orthorhombic CuAg₇ (space group Fmmm) | HSE | ΔHf 0.03 eV atom⁻¹
tetragonal RhVTi₂ (space group P4/mmm) | HSE | ΔHf -0.54 eV atom⁻¹
Mg4Bi2AsPO12 (space group Amm2) | DFT-LDA (remark: doubtful: it includes the strain energy of another functional's geometry) | ΔHf -2.44 eV atom⁻¹
rhombohedral TiSiC₂ (space group R3m) | PET-OMAD-S (machine-learned potential) | ΔHf -0.07 eV atom⁻¹